[r²SCAN+rVV10] pristine Co(0001), full inhibitor layer of aniline (bound by aniline → C6H6N* + ½ H2), 1.47 nm² surface unit cell, packing density 2.0 molecules/nm²: average N-Co distance in the surface bonds = 2.08 Å, average C-Co distance in the surface bonds = 2.14 Å, mean fragment charge (Bader) for the largest adsorbed piece of a molecule = -1.03 e, μ_cell(inhibited) − μ_cell(uninhibited), positive for the positive end outward = 1.50 e Å
[r²SCAN+rVV10] OH-covered wurtzite CoO(0001) (5.7 bridging OH/nm²) as a model for the native oxide on Co, full inhibitor layer of pyridine (bound by pyridine → pyridine*), 1.40 nm² surface unit cell, packing density 2.8 molecules/nm² (remark: this layer may not form): average N-Co distance in the surface bonds = 2.03 Å, mean fragment charge (Bader) for the largest adsorbed piece of a molecule = 0.01 e, μ_cell(inhibited) − μ_cell(uninhibited), positive for the positive end outward = 1.08 e Å